Calculated properties

Formula  Symmetry  Case  Functional  Typical nearest-neighbour Ge–Ge separation [Å]  Typical separation of Ge from its nearest Si neighbour [Å]  Typical separation of Ge from its nearest Co neighbour [Å]  Typical nearest-neighbour Si–Si separation [Å]  Typical separation of Si from its nearest Co neighbour [Å]  Typical nearest-neighbour Co–Co separation [Å]
CoSi  P213  randomly placed Ge atoms on Si sites, 3.1 per 100 lattice sites, or 6% of the Si sites  GGA-PBEsol  3.68  2.73  2.34  2.71  2.30  2.68